Task: estimate the r2SCAN+rVV10 result for a surface Ir atom (bonded to O and 9 Ir, and to S of the adsorbate; 1.1 Å below the adsorbate-free surface's top heavy atom; one of 3 alike) beside reacted COS (split into CO (on Ir) and S (on Ir)) on Ir(111), with a quarter layer of O in fcc hollows (2×2) (coverage 0.98 per nm²) (remark: other products may be lower).
Answer: iridium–oxygen bond length 2.06 Å, length of the shortest iridium–iridium bond 2.68 Å, max. Ir-Ir bond distance 2.82 Å and Ir(surface)-S(adsorbate) bond distance 2.30 Å